Simulation summary

compound & case & method & remark & result \\
\hline
α-cristobalite SiO$_2$(101) slab bearing 4.9 single silanols (≡Si-OH) per square nanometer of surface & band of the C-H stretch of CH bonded to two C and Ru (5 modes per cell) at the reacting site before the step O-Ru(C5H5)* + H2O + H2O → O-Ru(OH)* + CpH + H2O (earlier: RuCp2 binds at O-H and loses Cp as CpH), 1.6 nm² cell & rev-vdW-DF2 & such values missed their lab check in r2SCAN+rVV10 & harmonic wavenumber (intensity-weighted mean) 3124 cm-1 \\
fluorinated monoclinic HfO$_2$($\bar{1}$11) surface (18.3 F/nm²) & C atom (bonded to 3 H and C) of intact adsorbed BuSH, coverage 0.76 per nm² & r²SCAN ΔSCF on r²SCAN+rVV10 geometries & its lab check passed, but had no case like this; the surface is metastable, as it has a lower form; a bond of the surface opens & core-level C 1s binding energy (from the vacuum level of the adsorbate-free surface, calibrated to one measured line) 290.33 eV \\
unpassivated GaN(10$\bar{1}$0) surface & etch step CCl4(g) → CCl3 (on 2 Ga) + Cl (on 1 Ga), where the CCl3 is held only through its Cl, with no bond from its C to the surface (CCl4 breaking its C-Cl bond), 0.99 nm² cell & r²SCAN+rVV10 & a structure isn't fully relaxed; charges from the smooth valence density & total Bader charge of the atoms that came from the gas (at the transition state) -0.17 e \\
initially unpassivated 4H-SiC(11$\bar{2}$0) with 0.9 nm⁻² adsorbed O & 1.07 nm² cell & r²SCAN+rVV10 & a rebuilt layer, which a real surface needn't reach; from a provisional projection; this coverage is unstable against its neighbours, or a lower structure was missed & mean O-Si ICOHP (added O bonded to 2 Si) -8.42 eV; mean O-Si bond order ICOBI (added O bonded to 2 Si) 0.72 \\